A selenium dopant on a sulfur site in hexagonal CsSmS2 (cesium samarium sulfide) (P6_3/mmc) (doped with 25% selenium) was studied in GGA-PBEsol, where its cell length a equals 4.188 angstrom, its c-axis lattice parameter equals 15.88 angstrom, its average distance from the dopant site to its 3 nearest neighbors equals 2.903 angstrom and its ΔV_atom/V_atom equals 2.833 %.
Pt substituting for Ni in ZrNiB4 (Cmmm) (1 in 4) was studied in r²SCAN, where its cell length a equals 7.176 angstrom, its unit cell dimension b equals 9.164 angstrom, its c-axis lattice parameter equals 3.332 angstrom, its average distance from the dopant site to its 10 nearest neighbors equals 2.304 angstrom and its ΔV_atom/V_atom equals 3.002 %.
A silver dopant on a bismuth site (3-fold site) in laitakarite (Bi4Se3) (R-3m) (1 of 16 replaced) was studied in r2SCAN+D3(BJ), where its cell length a equals 4.211 angstrom, its c-axis lattice parameter equals 40.93 angstrom, its average distance from the dopant site to its 3 nearest neighbors equals 2.929 angstrom and its ΔV_atom/V_atom equals -2.165 %.
Within r²SCAN, SiC (Cm) is found to have a cell length a of 23.04 angstrom, a unit cell dimension b of 2.998 angstrom, a c-axis lattice parameter of 4.353 angstrom and a lattice angle β of the conventional cell of 100.5 degrees.